rhombohedral ScZnInO4 (R3m); DFT-LDA; mh* (harmonic average over directions) 1.867 m₀
monoclinic In4TeSe2S (Pm); RPBE; mh* (harmonic average over directions) 0.176 m₀
Al2GaF9 (P-3m1); DFT-LDA (remark: doubtful); mh* (harmonic average over directions) 2.218 m₀
rhombohedral Na8HfO6 (R-3); GGA-PBEsol (remark: doubtful); mh* (harmonic average over directions) 6.438 m₀
trigonal MgCd2Cl6 (P-31m); vdW-DF-C09 (remark: doubtful); mh* (harmonic average over directions) 1.696 m₀
monoclinic SrMgO4 (P2_1/c); GGA-PBE; mh* (harmonic average over directions) 2.620 m₀
monoclinic MgZnV2F10 (C2); LDA+U (remark: doubtful); mh* (harmonic average over directions) 5.615 m₀
trigonal SrBiSbO6 (P312); GGA-PBEsol; mh* (harmonic average over directions) 3.771 m₀; VRH shear modulus G 40.87 GPa; modulus of elasticity (Hill average) 106.1 GPa; frequency of the highest optical mode at Γ in the computed cell 617.9 cm⁻¹; E_mix (ref. SrSb2O6 and SrBi2O6, both P-31m) 3.189 meV/atom; VRH Poisson's ratio 0.298